Computed values

CaAgF4 [I4/mcm] by r2SCAN => bulk elastic modulus 81 GPa
K2PdS2 [Immm] by r2SCAN => calculated direct band gap 1.84 eV
Nb4CrSi3(321) [I4/mcm] by r2SCAN (remark: on (321), nearest to Nb) => E_a(H2O* dissociation, r2SCAN) 0.17 eV, E_TS for H2O dissociation in r2SCAN -0.824 eV
Sc3InS(101) [Pnma] by RPBE => RPBE-calculated nitrogen adsorption energy ΔE_N* -3.02 eV
InSnSe3 [P-31m] by r2SCAN+rVV10 => net spin moment 0.0 μ_B/atom
Ba7In2Se6F8 [C2/m] by r2SCAN => enthalpy of formation -3.0 eV atom⁻¹
Sc2AgGe2(211) [P4/mbm] by r2SCAN => surface formation energy 1.1 J m⁻²
CuPt-ordered Ga2AsP by DD-RSH-CAM with spin-orbit coupling => calculated DD-RSH-CAM minimum direct gap minus fundamental gap 0.00 eV
alpha-quartz-type beryllium difluoride by r2SCAN => shear modulus 25 GPa, Young's modulus (Y) 56 GPa
NiCu2Zn [P4/mmm] by OFR2 => calculated VBM–CBM gap 0.0 eV
MnPd2(001) [Pnma] by r2SCAN => electron work function 4.2 eV
Zn3Se2S [Cc] by G₀W₀@r2SCAN (with r2SCAN's spin-orbit coupling added) => calculated G0W0+SOC direct band gap 2.92 eV, calculated ΔE_g (direct minus fundamental, SOC-corrected G0W0) 0.00 eV
Mn6Co5Ga [P3m1] by r2SCAN => bulk elastic modulus 146 GPa
PuSi2 (plutonium disilicide) [P6/mmm] by r2SCAN => net spin moment 0.0 μ_B/atom
MgMo3S4 [P-1], neutral Mo vacancy by r2SCAN+rVV10 with the RPA's correction => V_Mo formation energy (RPA-corrected) 2.46 eV
LaCu9Zn2 [I4_1/amd] by r2SCAN => net spin moment 0.0 μ_B/atom